DFT results

Q: What does r²SCAN give for the c-BN(110) surface (16.7 Å thick) (remark: doubtful: it includes the strain energy of another functional's geometry)?
A: The E_surf is 2.95 J m-2.

Q: What does WC give for the cubic ordered Ta0.5Nb0.5(110) surface (#221) (13.9 Å thick) (remark: doubtful: it includes the strain energy of another functional's geometry)?
A: The E_surf is 2.41 J m-2.

Task: estimate the GGA-PBE result for the (010) surface of Cu2SnS3 (Cc) (11.6 Å film).
Answer: E_surf 0.39 J m-2

Task: estimate the r2SCAN+rVV10 result for the (0001) facet of geikielite (MgTiO3) (#148) (18.5 Å thick).
Answer: E_surf 1.40 J m-2

Task: estimate the r2SCAN+rVV10 result for the tetragonal CuBiOTe(100) surface (#129) (6.0 Å thick) (remark: doubtful: it includes the strain energy of another functional's geometry).
Answer: E_surf 0.64 J m-2

Q: What does PET-OMat-S+D3(BJ) (machine-learned potential) give for the (0001) surface of CaMg2Bi2 (P-3m1) (22.8 Å film)?
A: The E_surf is 0.70 J m-2.

Q: What does LDA give for the tetragonal Ga3As2Bi(100) surface (#119) (6.3 Å thick) (remark: doubtful: it includes the strain energy of another functional's geometry)?
A: The E_surf is 0.66 J m-2.

Task: estimate the PET-OMat-S (machine-learned potential) result for the orthorhombic TaVO4(010) surface (#65) (6.7 Å thick).
Answer: E_surf 0.47 J m-2

Task: estimate the GGA-PBE result for the cubic BaPtGe(001) surface (#198) (10.3 Å thick).
Answer: E_surf 0.84 J m-2

Task: estimate the PBE+D3(BJ) result for the orthorhombic SiO2(110) surface (#20) (12.9 Å thick) (remark: doubtful: it includes the strain energy of another functional's geometry).
Answer: E_surf 1.73 J m-2
In experiments on SiO2 (amorphous), the mean surface energy is 0.259 J/m² (296 K, heat of solution).

Q: What does PET-OMat-S (machine-learned potential) give for the tetragonal MnZnS2(110) surface (#123) (4.9 Å thick)?
A: The E_surf is 0.19 J m-2.

Q: What does rSCAN give for the orthorhombic HfSnO4(100) surface (#65) (6.7 Å thick) (remark: doubtful: it includes the strain energy of another functional's geometry)?
A: The E_surf is 1.07 J m-2.

Q: What does GGA-PBEsol give for the orthorhombic InAl2P3(010) surface (#44) (11.9 Å thick)?
A: The E_surf is 0.99 J m-2.

Task: estimate the PET-MAD-S 1.6+D3(BJ) (machine-learned potential) result for the (10-11) surface of T2-MgAl2C2 (P-3m1) (10.5 Å film).
Answer: E_surf 1.84 J m-2

Task: estimate the GGA-PBE result for the monoclinic CoAuSb4(110) surface (#10) (6.3 Å thick) (remark: doubtful: it includes the strain energy of another functional's geometry).
Answer: E_surf 0.56 J m-2

Task: estimate the LAK result for the tetragonal TlSe(101) surface (#140) (10.3 Å thick) (remark: doubtful: it includes the strain energy of another functional's geometry).
Answer: E_surf 0.31 J m-2

Q: What does PET-OMAD-S+D3(BJ) (machine-learned potential) give for the trigonal Al3NPAs(11-20) surface (#156) (7.3 Å thick)?
A: The E_surf is 0.74 J m-2.

Task: estimate the revPBE+D3 result for the (110) surface of CsCl-type CsI (Pm-3m) (16.5 Å film) (remark: doubtful: it includes the strain energy of another functional's geometry).
Answer: E_surf 0.25 J m-2

Q: What does PET-OMat-S (machine-learned potential) give for the trigonal ordered Ga0.5Al0.5Sb(11-20) surface (#156) (4.4 Å thick)?
A: The E_surf is 0.40 J m-2.

Q: What does GGA-PBEsol give for the (010) surface of Ta3CN2 (Amm2) (4.6 Å film)?
A: The E_surf is 3.56 J m-2.

Q: What does GGA-PBE give for the (11-20) surface of Li2NbBiO6 (R-3) (7.8 Å film) (remark: doubtful: it includes the strain energy of another functional's geometry)?
A: The E_surf is 0.97 J m-2.

Task: estimate the r2SCAN+rVV10 result for the orthorhombic ordered Sc0.5Al0.5N(010) surface (#33) (10.3 Å thick).
Answer: E_surf 2.09 J m-2

Task: estimate the GGA-PBEsol result for the (110) surface of Co (Fm-3m) (9.8 Å film).
Answer: E_surf 2.89 J m-2
Experiment gives Co (Fm-3m) a mean surface energy of 1.95 J/m² (solid-vapour, near melting point).

Q: What does LDA give for the trigonal GaAl2PAs2(11-20) surface (#156) (7.9 Å thick) (remark: doubtful: it includes the strain energy of another functional's geometry)?
A: The E_surf is 0.93 J m-2.